DFT results

## a shorted capacitor of wurtzite Al0.67Sc0.33N (0001) between Ta-ended TaN(111) electrodes, 8 cation planes thick, ordered alloy with zigzag chains of the rarer cation, rock-salt TaN strained to fit the film, abrupt single-domain model, polarized from bottom to top, with one N moved from the film's outermost layer into the electrode at the bottom interface, one per 55 Å², neutral cell
PBEsol with a finer k-mesh on r²SCAN+rVV10 geometries results
remark: not checked against measurements; the electrode is strained by up to 5.4%; an electrode reconstructed
film-to-electrode N transfer energy ΔE: 1.03 eV